Calculated properties

Q: What does PBEsol on HSE06 geometries give for the Cl_{Si} defect in diamond cubic silicon in No. 227 (charge +2, spin 1/2, about C2v symmetry, nucleus: Si with 4 Si at 2.35 to 2.36 Å, 3.89 Å from the atom with the most spin, mean of 2 alike) (remark: another electronic state than HSE06's; the isotropic part lacks core polarization)?
A: The isotropic ²⁹Si hyperfine coupling a is -0.62 MHz and the axial ²⁹Si hyperfine coupling b (A∥ = a + 2b) is 0.01 MHz.